transition-state theory on ωB97M-V//r2SCAN+rVV10 gives the reaction [C6H5O]* + HfCl4 → Cl* + [C6H5O]HfCl3 at a full inhibitor layer of phenol (bound by phenol + OH* → C6H5O* + H2O; 4.1 per nm²) on amorphous SiO2 with 4.1 OH per nm² (1.45 nm² cell, gas at 10 Pa) (remark: not checked against measurements; one patch of a glass that a learned potential made; the slab has a lower form; with estimated vibrations) a log10 of the site-normalised net rate (s⁻¹) at 150 °C, parallel reactions not considered of -19.2, a log10 of the site-normalised net rate (s⁻¹) at 250 °C, parallel reactions not considered of -15.8 and a log10 of the site-normalised net rate (s⁻¹) at 350 °C, parallel reactions not considered of -13.4.
r2SCAN+rVV10 predicts that the reaction Mo(PhEt)2 → C16H19Mo* + H* (by C-H scission; Mo(PhEt)2 = bis(ethylbenzene)molybdenum) at a full inhibitor layer of aniline (bound by aniline → C6H6N* + ½ H2; 2.7 per nm²) on clean (110) facet of W (1.48 nm² of surface per supercell) has an interatomic distance between the reacting carbon and hydrogen atoms at the transition state of 1.40 Å, an interatomic distance between the reacting hydrogen and tungsten atoms at the transition state of 2.68 Å and an interatomic distance between the reacting carbon and tungsten atoms at the transition state of 2.49 Å.
HSE06-D3(BJ)//r2SCAN+rVV10 gives the reaction O-H* + Hf(OiPr)4 → O-Hf(OiPr)3* + iPrOH (Hf(OiPr)4 = tetraisopropoxohafnium) at a full inhibitor layer of aniline (bound by aniline + OH* → C6H6N* + H2O; 4.2 per nm²) on a-HfO2 (6.7 OH/nm²) (1.19 nm² of surface per supercell) (remark: not checked against measurements; a surface atom is drawn up, over an unknown barrier; an unconfirmed saddle; crowded by its periodic images; one patch of a glass that a learned potential made) a ΔE‡ (from the adsorbed state) of 1.90 eV.
rev-vdW-DF2//r2SCAN+rVV10 gives bis(cyclopentadienyl)dimethylhafnium adsorbed on a full inhibitor layer of aniline (bound by aniline → C6H6N* + ½ H2; 1.9 per nm²), less one molecule per cell, on clean (0001) facet of Ru (1.57 nm² of surface per supercell) (remark: not checked against measurements) an E_ads of the molecule (negative = bound) of -1.32 eV.
transition-state theory on r2SCAN+rVV10 predicts that the reaction Ru(tmm)(CO)3 → Ru(tmm)(CO)2* + CO* (Ru(tmm)(CO)3 = tricarbonyl(trimethylenemethane)ruthenium) at a full inhibitor layer of butanoic acid (bound by nPrCOOH → C4H7O2* + ½ H2; 5.6 per nm²), less one molecule per cell, on bare TiN(100) (1.78 nm² cell, gas at 10 Pa) (remark: not checked against measurements; a higher saddle may lie on the way; from a constrained structure, not a true saddle; its electronic state is in doubt; with estimated vibrations) has an Arrhenius activation energy at 250 °C, relative to the adsorbed state of 2.36 eV, a log10 of the prefactor of the reaction from the adsorbed state in s⁻¹ at 250 °C of 11.3, a log10(k/s⁻¹) from the adsorbed state at 250 °C of -11.4 and a log10 of the rate constant of the reverse reaction in s⁻¹ at 250 °C of -3.1.
r2SCAN+rVV10 predicts that the reaction Si2Cl6 → Si2Cl5* + Cl* at a full inhibitor layer of aniline (bound by aniline → C6H6N* + ½ H2; 5.4 per nm²) on clean (111) facet of Cu (1.48 nm² of surface per supercell) (remark: not checked against measurements; a surface atom is drawn up, over an unknown barrier; from a constrained structure, not a true saddle; its electronic state is in doubt) has a transition-state energy referenced to the reactants at infinite separation of 3.94 eV, a ΔE‡ (from the adsorbed state) of 4.28 eV and a change in transition-state energy on inhibition, inhibited minus uninhibited, most favourable site on each surface of 3.94 eV.